amorphous SiO2 surface bearing 4.1 OH groups per nm², reaction O-H* + RuCp2 → O-Ru(C5H5)* + CpH (RuCp2 = bis(cyclopentadienyl)ruthenium) at a full inhibitor layer of butylphosphonic acid (bound by BuPO3H2 + OH* → PC4H10O3* + H2O; 3.4 per nm²), surface cell area 1.45 nm²
functional: optB88-vdW//r²SCAN+rVV10
remark: not checked against measurements; a structure isn't fully relaxed; from a constrained structure, not a true saddle; one patch of a glass that a learned potential made; the slab has a lower form
apparent activation energy relative to the separated reactants: 5.69 eV
energy barrier with respect to the adsorbed state: 6.72 eV
transition-state destabilization by the inhibitor (positive if raised), inhibited minus uninhibited surface at their respective best sites: 5.44 eV

clean amorphous InGaZnO4, surface Zn atom (bonded to 3 O, and to I of the adsorbate; 0.9 Å below the adsorbate-free surface's top heavy atom; one of 3 alike) beside reacted SiH2I2 (split into H2ISi (on O) and I (on Zn)), areal coverage of 0.86 per square nanometer
functional: HSE06 ΔSCF on r²SCAN+rVV10 geometries
remark: its lab check passed, but had no case like this; one small patch, and a learned potential made the glass; other products may be lower
EB(Zn 2p3/2) − EB(substrate Zn 2p3/2): 0.82 eV